First-principles data

Crystal; Symmetry; System; Method; Result; observed
trigonal ScLiTeSe; P3m1; -; HSE; calculated band gap 1.82 eV; -
rhombohedral TiScB2C; R3m; -; r²SCAN; "crystallographic density Dx 4.13 g/cm^3; decomposition energy ΔEd (compound minus competing phases) 50 meV atom⁻¹; total DOS at the Fermi energy 0.26 per eV per atom"; -
trigonal SnPt2Rb2; P-3m1; -; r²SCAN; "crystallographic density Dx 5.60 g/cm^3; decomposition energy ΔEd (compound minus competing phases) 36 meV atom⁻¹; cohesive energy of the solid 3.56 eV atom⁻¹; total DOS at the Fermi energy 0.49 per eV per atom"; -
CaGaAl; Pnma; -; r²SCAN; net magnetization 0.00 μB/atom; -
SrMgIn; Pnma; -; r²SCAN; "flat-surface absorptance averaged over the solar spectrum 41 %; Q_LSP (−ε′/ε″) at 250 nm 0.73; power reflection coefficient at 250 nm 47 %; visible light transmittance of a film 10 nm thick 30 %; 250 nm reflectivity contrast between light polarizations 6 points"; -
rhombohedral NaAsF6; R-3; -; HSE; calculated minimum direct energy gap 8.35 eV; -
rhombohedral CaSiF6; R-3; -; HSE; calculated band gap 10.37 eV; -
chalcopyrite CdSiAs2; I-42d; start: r²SCAN; GW (G0W0 from r²SCAN); calculated band gap 1.57 eV; band gap 1.55 eV (chalcopyrite, at Γ)
hexagonal Ti2CS; P6_3/mmc; -; r²SCAN+rVV10; "flat-surface absorptance averaged over the solar spectrum 47 %; Q_LSP (−ε′/ε″) at 633 nm 0.00; power reflection coefficient at 633 nm 50 %"; -
LiN3; C2/m; -; HSE; calculated band gap 5.02 eV; -
trigonal TaHg4Cl6; P-31m; -; r²SCAN; "crystallographic density Dx 6.92 g/cm^3; decomposition energy ΔEd (compound minus competing phases) 23 meV atom⁻¹; cohesive energy of the solid 2.58 eV atom⁻¹; total DOS at the Fermi energy 0.15 per eV per atom"; -
NiCrO4; Cmmm; -; r²SCAN; "crystallographic density Dx 5.37 g/cm^3; decomposition energy ΔEd (compound minus competing phases) 160 meV atom⁻¹; cohesive energy of the solid 4.74 eV atom⁻¹; total DOS at the Fermi energy 0.21 per eV per atom"; -